DFT results

When Y3Sc2Sb3 in P63/mcm is calculated with r2SCAN+rVV10, the C11 is 148 GPa, the C12 is 61.8 GPa, the C13 is 24.4 GPa, the C33 is 155 GPa and the C44 is 40.0 GPa. We ran r2SCAN+U+rVV10 on Cu$_2$MnBr$_6$ (copper manganese bromide) in C2/c, #15 and found that its average copper spin moment with its induced spin polarisation included is 1 μB and its average manganese spin moment with its induced spin polarisation included is 5 μB. When Ti$_3$Co$_5$B$_2$ (titanium cobalt boride) in P4/mbm, #127 is calculated with r2SCAN, the Ti-3d N(E$_F$) per eV per Ti atom is 0.58, the Co-3d N(E$_F$) per eV per Co atom is 0.28 and the B-2p N(E$_F$) per eV per B atom is 0.14. We ran HSE06 on Ba$_3$SrU$_2$O$_9$ (barium strontium uranium oxide) in C2, #5 and found that its computed smallest direct band-gap energy E$_g$,dir is 3.90 eV. When HfZr$_2$ intermetallic in Cmcm, #63 is calculated with r2SCAN (remark: metallic, and in good metals electrons carry most of the heat), the ratio of bulk modulus to shear modulus is 2.10, the longitudinal speed of sound is 4.36 km s⁻¹, the transverse sound velocity is 2.35 km s⁻¹, the v$_m$ is 2.63 km s⁻¹, the θ$_D$ is 274 K and the κ$_{ph}$,min is 0.62 W/m·K. When La$_2$Pt$_3$Ga intermetallic in Fmmm, #69 is calculated with r2SCAN, the number of 4s electrons per gallium atom in filled states is 1.2, the barycentre of the filled part of the Ga 4s band referenced to the Fermi energy is -6.75 eV, the number of 4p electrons per gallium atom in filled states is 2.0 and the barycentre of the filled part of the Ga 4p band referenced to the Fermi energy is -2.92 eV. When Ba$_3$MgZn$_2$ intermetallic in P4/mmm, #123 is calculated with r2SCAN, the absorption cross section per unit volume of a small sphere in water from 400 to 700 nm is 34 μm²/μm³ and the absorption cross section per unit volume of a small sphere in water from 700 to 1350 nm is 9.1 μm²/μm³. We ran r2SCAN on Ba2PdGa7 in P-4m2 and found that its absorptive part of the interband relative permittivity at 0.5 eV is 56, its absorptive part of the interband relative permittivity at 0.75 eV is 48, its absorptive part of the interband relative permittivity at 1 eV is 29, its absorptive part of the interband relative permittivity at 1.25 eV is 23, its absorptive part of the interband relative permittivity at 1.5 eV is 21 and its absorptive part of the interband relative permittivity at 2 eV is 26.